Relaxed structures from a DFT study of Zn on Al's site at the As core of the 30° Shockley partial in AlAs (F-43m)

They can include metastable forms and reference structures, such as a clean host or a free molecule. Learned potentials proposed many of the starting structures, and made any amorphous part.

The defect in the dipole's cell (Al287As288Zn, charge +1), relaxed in r2SCAN:
576
Lattice="21.4726 -19.6914 0.9582 20.3661 19.6914 -0.876 0 0 16.0645" pbc="T T T"
As 12.512 9.416 -0.377
Al 14.848 10.221 -0.256
Al 28.769 10.239 -0.309
As 17.213 6.138 -0.203
As 24.183 6.133 -0.168
Al 19.533 6.949 -0.17
Al 26.488 6.958 -0.226
As 19.511 9.408 -0.189
As 26.464 9.408 -0.231
Al 21.83 10.223 -0.182
As 14.875 12.691 -0.237
As 21.834 12.682 -0.152
Al 17.21 13.503 -0.161
Al 24.148 13.501 -0.179
As 21.942 2.854 -0.082
Al 17.269 3.679 -0.133
Al 24.243 3.679 -0.108
As 17.273 15.968 -0.077
As 24.172 15.957 -0.107
Al 19.612 16.803 -0.051
Al 15.21 0.396 0.035
Al 22.069 0.4 0.048
As 12.986 -0.456 0.146
As 19.765 -0.415 0.06
As 17.59 -3.686 0.205
Al 19.898 -2.869 0.173
Al 26.913 -2.875 0.237
Al 13.017 -2.889 0.277
As 29.34 -6.959 0.388
As 31.688 -3.613 0.376
Al 10.746 -6.292 0.466
Al 31.668 -6.112 0.478
As 10.784 -3.889 0.475
As 8.405 -7.015 0.595
Al 6.108 -2.897 0.71
Al 34.052 -2.903 0.777
As 6.141 -0.428 0.842
Al 3.91 0.442 0.947
As 34.324 -0.431 1.1
As 41.271 -0.424 1.057
Al 38.98 0.418 1.114
As 4.237 2.884 1.199
Al 6.608 3.671 1.272
Al 34.608 3.787 1.43
As 6.657 6.138 1.372
Al 32.258 0.669 1.522
As 34.596 6.219 1.494
As 11.429 2.813 1.648
As 32.281 3.045 1.642
Al 9.005 6.924 1.555
Al 11.345 10.248 1.611
As 13.709 6.137 1.708
Al 29.952 7.011 1.665
As 29.943 9.45 1.682
As 9.632 -0.595 1.771
Al 13.722 3.667 1.776
Al 27.692 3.708 1.827
As 20.702 6.132 1.846
As 27.659 6.156 1.78
Al 23.014 6.949 1.838
Al 16.032 6.95 1.79
As 16.022 9.415 1.764
As 22.989 9.404 1.823
Al 18.348 10.225 1.817
Al 25.301 10.222 1.784
As 18.365 12.687 1.848
As 25.297 12.673 1.812
As 18.451 2.858 1.896
As 25.411 2.858 1.908
Al 20.762 3.675 1.911
Al 20.69 13.506 1.867
As 20.742 15.967 1.948
Al 23.065 16.802 1.928
Al 25.568 0.407 2.036
As 16.296 -0.413 2.108
As 23.27 -0.422 2.059
As 30.195 -0.41 2.052
Zn 11.819 0.416 2.092
Al 18.593 0.405 2.063
As 18.766 -16.814 2.191
Al 21.089 -15.983 2.158
As 21.149 -13.524 2.24
As 21.084 -3.69 2.188
Al 16.426 -2.865 2.214
Al 23.398 -2.878 2.194
Al 16.547 -12.674 2.294
Al 23.477 -12.708 2.251
As 16.537 -10.227 2.327
As 23.497 -10.245 2.282
Al 18.853 -9.413 2.282
Al 25.826 -9.435 2.328
As 18.826 -6.959 2.269
As 25.819 -6.968 2.303
Al 14.18 -6.149 2.35
Al 21.142 -6.146 2.254
As 14.131 -3.699 2.311
As 28.117 -3.682 2.286
Al 30.451 -2.877 2.338
Al 28.148 -6.155 2.374
Al 9.559 -2.977 2.387
As 30.494 -10.283 2.471
Al 11.896 -9.44 2.461
As 11.881 -7 2.496
As 32.836 -6.956 2.519
Al 7.239 -6.202 2.612
Al 35.18 -6.177 2.72
As 7.255 -3.761 2.666
Al 7.532 0.387 2.715
As 35.23 -3.7 2.799
Al 37.589 -2.895 2.892
As 2.84 -0.425 2.967
Al 0.555 0.419 3.021
As 37.766 -0.426 3.091
Al 35.503 0.467 3.146
As 7.823 2.809 3.262
As 35.677 2.907 3.425
Al 33.443 7.004 3.53
Al 10.204 3.581 3.574
As 10.177 6.074 3.595
As 12.512 9.411 3.643
Al 31.085 3.798 3.676
As 31.12 6.225 3.663
Al 12.508 6.928 3.69
Al 28.776 10.253 3.7
As 14.931 2.848 3.822
As 17.207 6.128 3.813
As 24.185 6.138 3.845
Al 19.529 6.944 3.848
Al 26.488 6.969 3.791
As 19.513 9.406 3.828
As 26.469 9.419 3.783
Al 14.844 10.226 3.76
Al 21.832 10.225 3.835
As 14.867 12.699 3.782
Al 24.164 13.51 3.835
As 21.942 2.856 3.928
As 28.843 2.893 3.85
Al 17.255 3.665 3.883
Al 24.24 3.684 3.907
As 21.846 12.686 3.864
Al 17.203 13.504 3.855
As 17.257 15.97 3.94
As 24.219 15.972 3.908
Al 22.088 0.402 4.048
Al 28.994 0.457 4.032
Al 19.594 16.8 3.964
As 19.796 -0.421 4.061
As 26.727 -0.426 4.075
Al 15.051 0.393 4.088
As 22.225 -16.812 4.161
Al 17.637 -15.971 4.215
Al 24.562 -15.987 4.173
As 17.606 -3.696 4.216
As 24.583 -3.696 4.224
Al 19.909 -2.874 4.186
As 12.744 -0.439 4.204
As 17.676 -13.515 4.292
As 24.63 -13.527 4.263
Al 19.998 -12.697 4.256
Al 26.967 -12.72 4.328
As 26.995 -10.251 4.349
As 20.006 -10.239 4.288
Al 15.378 -9.421 4.347
Al 22.329 -9.425 4.287
As 15.353 -6.974 4.34
As 22.311 -6.965 4.27
Al 24.635 -6.158 4.297
Al 17.661 -6.148 4.279
Al 12.961 -2.86 4.316
Al 26.904 -2.884 4.264
As 13.07 -10.253 4.436
As 29.337 -6.96 4.408
As 31.687 -3.624 4.414
Al 29.329 -9.442 4.456
Al 10.689 -6.132 4.485
Al 31.668 -6.124 4.502
As 10.645 -3.653 4.491
As 8.396 -6.993 4.606
Al 6.18 -2.899 4.716
Al 34.049 -2.895 4.807
As 6.438 -0.435 4.805
Al 4.105 0.408 4.934
As 34.3 -0.418 5.127
As 41.196 -0.425 5.073
Al 38.909 0.422 5.134
As 4.27 2.866 5.207
Al 6.626 3.664 5.26
As 6.665 6.133 5.377
Al 34.598 3.784 5.476
As 34.592 6.216 5.528
Al 9.007 6.927 5.563
Al 11.346 10.248 5.628
Al 32.246 0.67 5.671
As 11.396 2.777 5.695
As 32.269 3.049 5.681
As 13.692 6.113 5.727
Al 29.944 7.017 5.685
As 29.939 9.454 5.69
Al 13.733 3.64 5.802
As 27.652 6.161 5.795
Al 16.023 6.936 5.804
As 16.016 9.404 5.776
As 22.99 9.403 5.839
Al 18.345 10.22 5.831
Al 25.302 10.219 5.802
As 25.295 12.67 5.833
As 18.459 2.858 5.907
As 25.397 2.859 5.923
Al 20.769 3.674 5.926
Al 27.676 3.714 5.862
As 20.705 6.131 5.862
Al 23.017 6.948 5.855
As 18.365 12.684 5.858
Al 20.69 13.506 5.877
Al 23.068 16.807 5.928
Al 18.621 0.404 6.048
As 20.745 15.968 5.951
As 16.333 -0.423 6.059
As 23.238 -0.428 6.076
As 30.169 -0.421 6.077
Al 25.526 0.406 6.057
As 18.748 -16.814 6.212
Al 21.076 -15.983 6.176
As 21.078 -3.694 6.208
Al 16.437 -2.875 6.214
Al 23.39 -2.882 6.213
As 21.141 -13.524 6.257
Al 16.543 -12.676 6.318
Al 23.469 -12.704 6.268
As 16.533 -10.228 6.35
As 23.492 -10.243 6.298
Al 18.85 -9.416 6.302
Al 25.822 -9.436 6.347
As 18.822 -6.962 6.29
As 25.815 -6.97 6.32
Al 21.138 -6.151 6.273
As 14.145 -3.724 6.292
As 28.108 -3.686 6.309
Al 11.689 0.373 6.265
Al 11.894 -9.447 6.444
As 11.883 -7.007 6.438
Al 14.188 -6.17 6.353
Al 28.143 -6.159 6.395
Al 30.442 -2.883 6.376
As 30.495 -10.283 6.487
As 32.836 -6.957 6.541
Al 7.238 -6.214 6.638
Al 9.546 -3.009 6.625
Al 35.175 -6.163 6.741
As 7.237 -3.771 6.719
As 35.218 -3.685 6.832
Al 37.579 -2.888 6.913
As 2.863 -0.417 6.906
Al 7.38 0.43 6.948
Al 0.568 0.419 6.982
As 37.73 -0.422 7.124
Al 35.447 0.451 7.244
As 9.556 -0.606 7.256
As 7.784 2.853 7.298
As 35.664 2.898 7.463
Al 10.176 3.596 7.627
As 10.173 6.08 7.609
Al 33.428 7.025 7.558
Al 31.078 3.808 7.722
As 31.107 6.238 7.677
Al 12.507 6.929 7.709
As 12.512 9.41 7.659
Al 28.769 10.237 7.717
As 14.964 2.852 7.843
As 17.214 6.137 7.827
Al 26.487 6.959 7.817
As 19.512 9.407 7.843
As 26.464 9.409 7.802
Al 14.846 10.223 7.772
As 14.873 12.695 7.79
As 21.94 2.853 7.949
As 28.833 2.891 7.86
Al 17.28 3.679 7.897
Al 24.242 3.678 7.934
As 24.183 6.132 7.865
Al 19.535 6.948 7.863
Al 21.831 10.222 7.851
As 21.835 12.681 7.88
Al 17.209 13.505 7.867
Al 24.15 13.499 7.852
As 17.272 15.969 7.947
As 24.173 15.957 7.924
Al 28.948 0.448 8.039
Al 19.609 16.804 7.974
As 19.768 -0.418 8.089
As 26.685 -0.426 8.073
Al 15.242 0.408 8.076
Al 22.071 0.398 8.076
As 22.23 -16.814 8.166
Al 17.619 -15.977 8.239
Al 24.569 -15.99 8.175
As 17.593 -3.691 8.236
As 24.576 -3.701 8.24
Al 19.901 -2.873 8.204
As 12.998 -0.464 8.179
As 17.672 -13.521 8.311
As 24.631 -13.53 8.269
Al 19.993 -12.701 8.275
Al 26.97 -12.73 8.338
As 20.005 -10.244 8.305
Al 22.327 -9.429 8.305
As 22.309 -6.971 8.286
Al 24.63 -6.161 8.314
Al 17.654 -6.146 8.298
Al 13.023 -2.924 8.317
Al 26.892 -2.879 8.284
As 26.995 -10.259 8.363
Al 15.369 -9.417 8.368
As 15.342 -6.967 8.364
As 29.336 -6.964 8.426
As 31.69 -3.622 8.437
As 13.05 -10.221 8.455
Al 29.328 -9.445 8.473
Al 10.748 -6.303 8.495
Al 31.666 -6.115 8.52
As 10.782 -3.896 8.501
As 8.405 -7.016 8.622
Al 6.109 -2.902 8.737
Al 34.045 -2.83 8.843
As 6.153 -0.43 8.872
Al 3.915 0.44 8.976
As 41.258 -0.422 9.07
Al 38.961 0.415 9.126
As 34.179 -0.369 9.193
As 4.24 2.883 9.23
Al 6.606 3.676 9.3
As 6.655 6.14 9.404
Al 34.543 3.769 9.501
As 34.588 6.208 9.539
Al 9.004 6.921 9.587
Al 11.346 10.248 9.645
As 11.439 2.813 9.698
As 32.236 3.027 9.678
As 13.705 6.131 9.742
Al 29.944 7.027 9.706
As 29.939 9.463 9.712
As 9.599 -0.616 9.788
Al 13.763 3.668 9.818
As 27.658 6.151 9.817
Al 16.034 6.946 9.821
As 16.02 9.411 9.792
Al 18.347 10.224 9.848
Al 25.304 10.223 9.819
As 25.299 12.677 9.845
As 18.457 2.859 9.93
As 25.413 2.858 9.947
Al 20.77 3.674 9.947
Al 27.704 3.698 9.895
As 20.705 6.132 9.88
Al 23.018 6.949 9.873
As 22.991 9.405 9.856
As 18.364 12.687 9.876
Al 20.689 13.507 9.897
As 30.075 -0.437 10.014
As 20.74 15.968 9.975
Al 23.063 16.803 9.958
As 16.313 -0.416 10.142
As 23.25 -0.427 10.094
Al 11.792 0.398 10.1
Al 18.613 0.406 10.098
Al 25.542 0.404 10.082
As 18.758 -16.817 10.221
Al 21.081 -15.986 10.187
As 21.08 -3.695 10.221
Al 16.441 -2.872 10.247
Al 23.391 -2.881 10.23
As 21.144 -13.528 10.271
Al 16.535 -12.681 10.333
Al 23.472 -12.712 10.283
As 23.491 -10.251 10.314
Al 18.85 -9.419 10.316
As 18.825 -6.965 10.302
As 25.808 -6.978 10.335
Al 21.139 -6.151 10.287
As 14.144 -3.707 10.347
As 28.091 -3.699 10.323
Al 32.204 0.675 10.334
As 16.535 -10.233 10.361
Al 25.819 -9.441 10.36
Al 14.185 -6.16 10.384
Al 28.133 -6.162 10.409
Al 9.571 -3.015 10.43
Al 30.408 -2.851 10.366
As 30.495 -10.287 10.504
Al 11.895 -9.439 10.497
As 11.883 -6.997 10.529
As 32.839 -6.958 10.554
Al 7.243 -6.204 10.643
Al 35.182 -6.169 10.747
As 7.256 -3.756 10.698
As 35.241 -3.7 10.825
Al 7.501 0.409 10.766
Al 37.597 -2.889 10.921
As 2.839 -0.425 10.99
Al 0.552 0.419 11.038
As 37.808 -0.431 11.112
Al 35.518 0.388 11.187
As 7.821 2.82 11.297
As 35.668 2.862 11.455
Al 10.198 3.578 11.648
As 10.181 6.067 11.624
Al 33.434 7.013 11.567
Al 31.136 3.838 11.721
As 31.106 6.264 11.7
Al 12.51 6.926 11.73
As 12.512 9.407 11.675
Al 28.777 10.256 11.736
As 17.209 6.13 11.846
Al 26.494 6.967 11.828
As 26.471 9.419 11.817
Al 14.846 10.221 11.79
As 14.87 12.691 11.806
As 14.942 2.852 11.868
As 28.89 2.864 11.882
Al 17.269 3.669 11.92
Al 24.248 3.681 11.947
As 24.19 6.137 11.881
Al 19.531 6.946 11.88
As 19.513 9.408 11.859
Al 21.833 10.227 11.867
As 21.845 12.689 11.896
Al 17.204 13.502 11.886
Al 24.164 13.512 11.869
As 24.217 15.975 11.939
As 21.948 2.857 11.967
As 17.262 15.966 11.968
Al 19.596 16.799 11.994
As 19.805 -0.42 12.101
As 26.698 -0.425 12.115
Al 15.082 0.401 12.117
Al 22.097 0.403 12.093
Al 28.991 0.393 12.058
As 22.224 -16.812 12.187
Al 17.609 -15.985 12.244
Al 24.561 -15.987 12.204
Al 19.915 -2.875 12.221
As 12.745 -0.426 12.234
As 17.673 -13.525 12.323
As 24.629 -13.526 12.293
Al 19.992 -12.702 12.288
As 20.004 -10.243 12.321
Al 22.326 -9.428 12.32
As 22.307 -6.969 12.303
Al 24.63 -6.161 12.33
Al 17.666 -6.149 12.312
As 17.612 -3.697 12.251
As 24.574 -3.701 12.258
Al 12.961 -2.877 12.341
Al 26.89 -2.877 12.297
Al 26.966 -12.717 12.361
As 26.996 -10.249 12.38
Al 15.381 -9.421 12.381
As 15.359 -6.975 12.374
As 29.343 -6.954 12.436
As 31.705 -3.595 12.426
As 13.072 -10.245 12.471
Al 29.331 -9.435 12.486
Al 10.692 -6.137 12.522
Al 31.671 -6.094 12.526
As 10.646 -3.654 12.537
As 8.397 -6.989 12.642
Al 6.179 -2.898 12.754
Al 34.086 -2.865 12.835
As 6.43 -0.433 12.846
Al 32.29 0.674 12.933
Al 4.093 0.41 12.967
As 41.222 -0.427 13.101
As 34.429 -0.446 13.229
Al 38.941 0.418 13.152
As 4.267 2.868 13.238
Al 6.623 3.666 13.307
As 6.664 6.135 13.408
Al 34.579 3.776 13.484
As 34.602 6.215 13.551
Al 9.006 6.93 13.596
As 11.393 2.78 13.744
As 32.294 3.005 13.693
Al 29.945 7.028 13.721
As 29.938 9.464 13.732
Al 11.345 10.253 13.657
As 13.692 6.112 13.764
As 27.659 6.151 13.829
Al 16.024 6.937 13.84
As 16.016 9.404 13.809
Al 25.302 10.22 13.834
As 18.46 2.86 13.945
Al 13.733 3.64 13.85
Al 27.708 3.696 13.868
As 20.706 6.133 13.895
Al 23.018 6.949 13.886
As 22.99 9.404 13.872
Al 18.344 10.22 13.864
As 18.364 12.684 13.892
As 25.294 12.671 13.866
Al 20.689 13.507 13.911
As 25.417 2.859 13.961
Al 20.771 3.676 13.96
As 20.743 15.969 13.986
Al 23.066 16.808 13.963
As 16.336 -0.422 14.09
As 23.252 -0.424 14.127
As 30.306 -0.359 14.061
Al 18.624 0.406 14.079
Al 25.546 0.405 14.104
As 18.754 -16.814 14.233
Al 21.076 -15.982 14.204
As 21.081 -3.692 14.245
Al 16.436 -2.874 14.244
Al 23.393 -2.879 14.248
As 21.145 -13.523 14.287
Al 16.545 -12.674 14.345
Al 23.471 -12.701 14.3
As 23.495 -10.24 14.33
Al 18.853 -9.413 14.335
As 18.825 -6.96 14.325
Al 21.141 -6.148 14.307
As 14.143 -3.718 14.322
As 28.125 -3.674 14.328
Al 11.669 0.376 14.338
As 16.538 -10.225 14.383
Al 25.825 -9.431 14.378
As 25.822 -6.965 14.351
Al 14.189 -6.164 14.381
Al 28.15 -6.145 14.419
Al 30.446 -2.808 14.36
As 30.495 -10.28 14.514
Al 11.895 -9.441 14.476
As 11.884 -7.002 14.476
As 32.837 -6.952 14.564
Al 7.237 -6.213 14.675
Al 9.54 -2.999 14.675
Al 35.184 -6.182 14.769
As 7.234 -3.772 14.754
As 35.242 -3.714 14.85
Al 37.596 -2.892 14.946
As 2.86 -0.416 14.942
Al 0.568 0.42 15.019
Al 7.379 0.433 14.991
As 37.818 -0.432 15.167
Al 35.557 0.45 15.208
As 9.54 -0.608 15.306
As 7.79 2.857 15.332
As 35.691 2.898 15.466
As 10.17 6.093 15.635
Al 33.436 7.028 15.57
Al 10.188 3.609 15.694
Al 31.116 3.795 15.681
As 31.121 6.229 15.707
Al 12.505 6.934 15.746
As 14.959 2.85 15.882
As 28.866 2.894 15.892
Al 29.047 0.451 16.009
As 26.763 -0.418 16.115
As 22.229 -16.812 16.197
Al 24.567 -15.989 16.21
Al 17.638 -15.973 16.263
As 17.682 -13.516 16.339
As 24.633 -13.527 16.301
Al 20.001 -12.696 16.305
As 20.011 -10.238 16.337
Al 22.332 -9.423 16.337
As 22.317 -6.964 16.319
Al 24.639 -6.153 16.344
Al 17.652 -6.14 16.329
As 24.592 -3.691 16.272
Al 26.973 -12.728 16.373
As 26.997 -10.256 16.395
Al 15.371 -9.41 16.397
As 15.34 -6.96 16.395
As 13.053 -10.219 16.486
Al 29.331 -9.442 16.502
